{"formula": "La3Ru2Cu4", "sg": "C2/m", "case": "(010) surface, 4.2 Å film", "xc": "PBEsol", "WF [eV]": 3.37}
{"formula": "AgAuYMg", "case": "(110)-oriented film, roughly 7 Å in thickness, outermost Ag sites occupied by Cu", "xc": "LDA", "WF [eV]": 2.95}
{"formula": "SnSr₄P(101) slab", "sg": "P4/mmm, No. 123", "case": "t_film = 17.4 Å", "xc": "WC", "WF [eV]": 2.01}
{"formula": "CoTi", "case": "(001)-oriented film, roughly 8 Å in thickness, outermost Co sites occupied by Ir", "xc": "r2SCAN", "WF [eV]": 4.68}